Calculated properties

According to r2SCAN with HSE06 band edges, interstitial H in orthorhombic ZnSiN2 [Pna21] (in the growth that favours it most) has an energy of formation for net charge +1 with the electron chemical potential at the VBM of -0.58 eV and an energy of formation for net charge -1 with the electron chemical potential at the VBM of 6.41 eV. According to DD-RSH-CAM, an Al-on-Zn antisite defect in ZnAl10O16 [R3m] (remark: further charges may be stable) has a (+/-) charge transition level above the VBM of 8.01 eV and a (+/-) charge transition level below the CBM of 0.50 eV. At the r2SCAN with HSE06 band edges level, N on S's site in Tb2Ti2O5S2 [I4/mmm] shows a number of unpaired electrons in the +3 charge state of 0.00, a number of unpaired electrons in the +2 charge state of 1, a number of unpaired electrons in the +1 charge state of 0.00 and a number of unpaired electrons in the -1 charge state of 0.00. At the r2SCAN+rVV10 with HSE06 band edges level, Mg at the Cu position in Cu2CdSnTe4 [I-42m] (optimal growth conditions for forming the defect) shows a defect formation energy at mid-gap of 0.48 eV.